DFT results

SiO2 on unstrained Si0.5Ge0.5(001), Si atom (bonded to 2 Si at 2.36 Å and 2 Ge at 2.39 Å; 8.9 Å into the Si0.5Ge0.5 from the interface) in a stack | r²SCAN ΔSCF on HSE06 geometries (remark: atoms' shifts narrowly missed their lab check; one small model of the interface; the alloy is an ordered stand-in; the frozen core made Si's shifts 12% too large in test molecules) | Si 2p chemical shift from the average binding energy in the bulk-like region of the Si0.5Ge0.5 -0.02 eV
amorphous InGaZnO4 quenched at 3 K/ps, O atom (bonded to 2 In, 1 Ga and 1 Zn; 2.98 Å from the defect) at an O vacancy holding one H (charge +1; as H on metal; the missing O was bonded to 1 In, 1 Ga and 1 Zn; nearest metals In at 1.7 Å, Ga at 2.1 Å, Zn at 2.2 Å, Zn at 2.8 Å and Ga at 3.0 Å) | LAK on r²SCAN geometries (remark: such values missed their lab check; a learned potential made the glass) | ¹⁷O quadrupole coupling C_Q (eQV_zz/h) 3.32 MHz
amorphous Ta2O5 with 4.7 OH per nm², MoO2Br2 adsorbed, 1.27 nm² cell | transition-state theory on r²SCAN+rVV10 (remark: not checked against measurements; includes a surface proton's move; one patch of a glass that a learned potential made; the slab has a lower form) | Arrhenius E_a for molecular desorption at 250 °C 1.48 eV | log10 of the frequency factor for molecular desorption in s⁻¹ at 250 °C 18.5 | log10 of the molecular desorption rate constant in s⁻¹ at 150 °C 0.9 | log10 of the molecular desorption rate constant in s⁻¹ at 250 °C 4.3 | log10 of the molecular desorption rate constant in s⁻¹ at 350 °C 6.6 | log10 of the molecular desorption rate constant in s⁻¹ at 450 °C 8.2
α-quartz SiO2 (P3221), vacancy of O next to a vacancy of O, charge -1, spin 1/2, about C2 symmetry, nucleus: Si with 3 O at 1.66 to 1.68 Å and 1 Si at 2.53 Å, 2.53 Å from the atom with the most spin, mean of 2 alike | r²SCAN on HSE06 geometries | net spin within the atom's Voronoi cell 0.203 electrons